Simulation summary

MoCo5 (Cmmm), on the lattice of MoPd5 by DFT (r2SCAN) (remark: doubtful) => min. optical phonon freq. at Γ (imag. as negative) 73.26 cm^-1
InSb2ScTe6 (Imm2, no. 44) by HISS (remark: doubtful: it relaxed to a cell whose proportions differ from the given one's by over 8%) => mean atomic volume 33 Å^3/atom
SrMoF6 (I4/m) by hybrid DFT (HSE06) => magnetization M 0.2 μB per atom
ZnTlAlSe3Te (P1), -0.5% biaxial strain in the (001) plane by evGW@r²SCAN => theoretical band gap Eg 1.6 eV
Ni3PdV8 (C2/m, no. 12) by SevenNet-0 (machine-learned potential) => enthalpy of formation -0.1 eV per atom
Ga2Se2Te (R-3m, no. 166) by DFT (LDA) => theoretical band gap Eg 0.0 eV
F3O3Rb3Te (R3, no. 146), constrained to the Cs3TeO3F3 lattice by DFT (r2SCAN) (remark: without LO-TO splitting) => top zone-centre optical mode 746 cm^-1
Zn4As2IBr (I-4) by DFT (r2SCAN) => static dielectric constant κ 16